| crystal | symmetry | theory | result |
|---|---|---|---|
| CaW4C4 | I4/m, #87 | PBEsol | crystal density 12.23 g/cm^3; formation energy with respect to competing phases 110 meV per atom; density of states at the Fermi energy 0.45 per eV per atom |
| Zr2H3S2 | R-3m, #166 | r²SCAN | crystal density 4.28 g/cm^3; formation energy with respect to competing phases 173 meV per atom; E_coh per atom 4.44 eV per atom; density of states at the Fermi energy 0.45 per eV per atom |
| In3O4 | Fd-3m, #227 | r²SCAN | crystal density 6.82 g/cm^3; formation energy with respect to competing phases 116 meV per atom; E_coh per atom 4.28 eV per atom; density of states at the Fermi energy 0.19 per eV per atom |
| Fe2Co3NiAlSi | R3m, #160 | r²SCAN | crystal density 7.37 g/cm^3; formation energy with respect to competing phases 45 meV per atom; E_coh per atom 4.94 eV per atom; density of states at the Fermi energy 0.69 per eV per atom |